Calculated properties

low-density amorphous InGaZnO4 (5.53 g/cm³), In atom (bonded to 6 O; 2.53 Å from the defect) at interstitial H (charge -1; as H on metal; nearest metals Ga at 1.6 Å, In at 2.5 Å, In at 2.5 Å, Zn at 2.6 Å and Ga at 2.6 Å)
functional: HSE06 on r2SCAN geometries
remark: such values missed their lab check, which had only other elements; a learned potential made the glass; usually not the lowest form at this charge
¹¹⁵In NMR quadrupolar coupling parameter C_Q: 148 MHz